DFT results

Compound; System; Theory; Remark; Result
silicon nitride wet-etch step in which water, aided by HF, cleaves the Si-N bond of the model cluster Si(NH₂)₂F-NHSiH₃ in aqueous solution; plus 3 explicit H2O, etchant conc. 1 M, proceeding associatively; ωB97M-V/SMD//B3LYP-D4; "this method missed its lab check; ωB97M-V's Si-N barriers are far below those from measured etch rates"; "ΔG‡ component at 25 °C from the electronic energy in vacuum -16.7 kJ mol⁻¹; continuum solvation term of the activation Gibbs energy ΔG‡ at 25 °C -27.9 kJ mol⁻¹; zero-point correction to the Gibbs free energy barrier at 25 °C 17.5 kJ mol⁻¹; thermal correction to ΔH‡ at 25 °C (ZPE not included) -1.3 kJ mol⁻¹; activation entropy term −TΔS‡ at 25 °C 57.3 kJ mol⁻¹"
dangling bond on a silicon atom with two Si and one O nearest neighbors, in the vicinity of the interface of the Si(001)/SiO₂/HfO₂ stack; 0.5 Å into the Si from interface 4, the lower (001) face of Si against SiO2, total charge 0, reaction: among the atoms of Si-H + HF, a step that breaks Si-H, O-H and Hf-F and forms Si-F, Hf-H and H-H; hybrid DFT (HSE06); "one path at one site in one model; a more direct path may be much lower; not checked against measurements"; activation energy for the reverse reaction, Ea,r 2.57 eV
CH₃C(CH₃)O adsorbed on the Si-terminated C54 TiSi₂(111) surface; -; optB88-vdW//rev-vdW-DF2; the same calculation in rev-vdW-DF2 missed its lab check on binding energies; "harmonic Gibbs free energy of adsorption at 10 Pa and 200 °C 0.22 eV; harmonic Gibbs free energy of adsorption at 10 Pa and 300 °C 0.52 eV; harmonic Gibbs free energy of adsorption at 10 Pa and 400 °C 0.81 eV"
an isolated pair of neutral As and Xe atoms; lowest electronic state found, relative to the separate atoms; scalar-relativistic r2SCAN; not checked against measurements; "V(r = 2.2 Å) 2.879 eV; V(r = 2.4 Å) 1.826 eV; V(r = 2.6 Å) 1.447 eV; V(r = 2.8 Å) 0.804 eV; V(r = 3 Å) 0.439 eV; V(r = 3.25 Å) 0.196 eV"